Calculated properties

Calculations on a surface Ti atom (bonded to 5 N, and to Cl of the adsorbate; level with the adsorbate-free surface's top heavy atom; one of 3 alike) beside intact adsorbed WOCl4 on pristine TiN(100) (at a coverage of 0.86/nm²) with RPBE ΔSCF on r2SCAN+rVV10 geometries (remark: its lab check passed, but had no case like this) yield a ΔE_B(Ti 2p3/2) relative to the substrate line of 0.25 eV.
With HSE06 ΔSCF on r2SCAN+rVV10 geometries, we obtain for a surface Ti atom (bonded to 5 O, and to S of the adsorbate; 0.8 Å below the adsorbate-free surface's top heavy atom) beside intact adsorbed BuSH on bare anatase-phase TiO2 (101) substrate (at a coverage of 0.86/nm²) (remark: its lab check passed, but had no case like this; less sure for a transition metal in a compound) a ΔE_B(Ti 2p3/2) relative to the substrate line of -0.21 eV.